PET-OMat-S (machine-learned potential) predicts that a (11-20)-oriented surface of GaN2Sc (space group P3m1) (8.5 Å thick film) has a specific surface energy of 1.30 J/m2. DFT-PBE predicts that the (010) surface of Y2Sc3N5 (space group Immm) (4.7 Å film) has a conduction band minimum below the vacuum level of 2.52 eV. DFT-PBEsol gives the (100) surface of TaNbAsP (space group Imm2) (11.8 Å film) a theoretical bandgap of 0.00 eV. DFT (LDA) gives a P substitutional on Si (PSi) (site 4 of 6) in Ge2Si3 (space group Cm) (1 in every 18 substituted) a theoretical width of the largest electronic gap close to E_F of 0.603 eV and a theoretical HOMO-LUMO gap of 0.000 eV. PBE+D3(BJ) gives the (11-20) surface of Cd2SSe (space group P3m1) (6.3 Å film) a conduction band minimum below the vacuum level of 3.98 eV. DFT-PBEsol predicts that the (11-20) surface of rhombohedral Bi (space group R-3m) (9.2 Å film) (remark: doubtful) has a density of states N(E) averaged over approximately E_F ± 0.2 eV of 0.243 states/eV per atom. DFT-r2SCAN gives a (100)-oriented surface of As2Ga5P3 (space group I-4m2) (4.0 Å thick film) a conduction band minimum below the vacuum level of 3.49 eV. DFT-r2SCAN gives a Sb substitutional on Se (SbSe) (site 1 of 2) in SSeTeZn3 (space group P3m1) (1 in every 6 substituted) a lattice constant a of 4.042 Å, a unit-cell parameter c of 20.11 Å, a doped-site bond distance d_avg, averaged over the 4 nearest neighbours of 2.547 Å and a relative change in mean atomic volume of 0.846 %. r²SCAN+SOC gives Sn substituting for As (next to 6 Sc) in ThSc3As4 (space group Pm-3m) (6.25% Sn) a density of states N(E) averaged over approximately E_F ± 0.4 eV of 0.263 states/eV per atom. DFT-PBE predicts that a (100)-oriented surface of SeSiZr (space group P4/nmm) (5.4 Å thick film) has an electron work function of 4.43 eV. DFT-PBE predicts that CuO2Sn (space group P4mm) (remark: doubtful: it includes the strain energy of another functional's geometry) has a ΔE_f of -0.77 eV atom⁻¹. DFT-PBE predicts that the (101) surface of WMoSi4 (space group P4/mmm) (11.9 Å film) has a density of states N(E) averaged over approximately E_F ± 0.2 eV of 0.419 states/eV per atom. DFT-PBE predicts that a (11-20)-oriented surface of CTaV (space group P3m1) (4.5 Å thick film) has a density of states N(E) averaged over approximately E_F ± 0.2 eV of 0.908 states/eV per atom. DFT-PBE gives GeSiTi2 (space group P2/m) (ε_biaxial = +1.5%, strain plane (001) in the ordered-cell basis) a density of states N(E) averaged over approximately E_F ± 0.4 eV of 0.637 states/eV per atom. DFT-PBEsol gives a Nb substitutional on Zr (NbZr) (site 2 of 2) in HfO8Zr3 (space group Pmm2) (1 in every 6 substituted) a net spin magnetisation per cell of 1 Bohr magnetons and a maximum local spin moment of 0.716 Bohr magnetons. MACE-MPA-0 (machine-learned potential) gives neutral interstitial Ga (Ga_i) in GaInN2 (space group P3m1) (supercell size: 48 atoms, reference: pure elements) a defect formation energy of 3.74 eV. DFT-PBEsol gives a neutral Os vacancy in CsOs2O6 (space group I41/amd) (36-atom cell) an average displacement of first-nearest-neighbor atoms away from the defect site of 0.122 Å and a largest displacement of a host atom of 0.260 Å. DFT-PBEsol predicts that a (110)-oriented surface of Ga2N5Sc3 (space group I4/mmm) (8.8 Å thick film) has a specific surface energy of 1.09 J/m2. DFT-PBE gives a (001)-oriented surface of δ′-NTi2 (6.6 Å thick film) a theoretical bandgap of 0.00 eV. r²SCAN+rVV10 predicts that Pb2Rh (space group I4/mcm) has a density of states N(E) averaged over approximately E_F ± 0.2 eV of 0.523 states/eV per atom. DFT-HSE06 predicts that a sheet of PtS2 (space group P-3m1) (4 layers) has an ionization energy of 5.75 eV. DFT-PBE predicts that C54-Si2Ti has a density of states N(E) averaged over approximately E_F ± 0.4 eV of 0.360 states/eV per atom. revPBE gives a (11-20)-oriented surface of LuO3Y (space group P3m1) (5.4 Å thick film) a theoretical bandgap of 2.61 eV. DFT-PBE predicts that the (001) surface of rutile VO2 (space group P42/mnm) (7.1 Å film) has an electron work function of 4.83 eV. Experimentally, VO2 (P21/c) has a work function of 4.81 eV.